Simulation summary

C₁₀H₁₀BrF₆N₂P [P2₁/c, monoclinic] was studied in r2SCAN+rVV10 shifted to the HSE06 gap, where its long-wavelength index of refraction equals 1.68, its high-frequency dielectric constant equals 2.83, its refractive index at a wavelength of 589 nm equals 1.72, its birefringence in the long-wavelength limit equals 0.332, its 589 nm birefringence equals 0.367 and its Abbe value equals 27.

Within r2SCAN+U shifted to the HSE06 gap, NiTiO₃ (nickel titanate) [P1, triclinic] is found to have a long-wavelength index of refraction of 2.26, a high-frequency dielectric constant of 5.11, a refractive index at a wavelength of 589 nm of 2.34, a birefringence in the long-wavelength limit of 0.098, a 589 nm birefringence of 0.109 and an Abbe value of 20.